compound  functional  remark  hopping diffusion barrier in the easiest direction [eV]
aluminum adatom on platinum (111)  RPBE  the same calculation in r2SCAN+rVV10 missed its lab check on barriers  0.229